compound, symmetry, theory, mean distance from Au to its 8 nearest neighbours [Å], mean distance from Ag to its 8 nearest neighbours [Å]
Ni4AgAuSn8, C2/m, DFT-r2SCAN, 2.825, 2.833